r²SCAN gives Ho4GaSbS9 (Aea2) a holmium 5d occupation number per atom of 1.8, a gallium 4s occupation number per atom of 0.9, a Ga 4s-band center vs. VBM (occupied states) of -7.56 eV, a gallium 4p occupation number per atom of 1.7, an antimony 5s occupation number per atom of 1.8 and a Sb 5s-band center vs. VBM (occupied states) of -7.95 eV.
r²SCAN predicts that BaNiSn3 (Pmn21) has a ρλ along the worst axis of 77.9 ×10⁻¹⁶ Ω m².
r²SCAN predicts that Cr2IrB2 (Pnnm) has an average Cr Bader charge of 1.02 e, an average Ir Bader charge of -0.98 e and an average B Bader charge of -0.53 e.
r²SCAN gives CaPd2Si2 (I4/mmm) a B_0 of 114 GPa.
r2SCAN + SOC gives C10H16O4 (P21) a valence-band spin splitting of 1 meV and a spin-orbit-induced spin splitting in the conduction band of 0.00 meV.
r²SCAN predicts that Sr2RhGe2 (C2/m) has a N(E_F) of 0.40 per eV per atom.
r2SCAN+U predicts that BaNiF5 (Immm) has a shortest Ni–F bond length of 1.79 Å and a shortest Ba–F bond length of 2.78 Å.
r2SCAN shifted to the HSE06 gap predicts that antifluorite distrontium silicide has a static index of refraction (electronic only) of 3.13, an optical dielectric constant of 9.80, a n at 589 nm of 3.79, a photon energy at which the direct absorption coefficient reaches 1 μm⁻¹ of 0.78 eV, a calculated E_onset − E_g of 0.01 eV and a photon energy at which the direct absorption coefficient reaches 10 μm⁻¹ of 2.08 eV.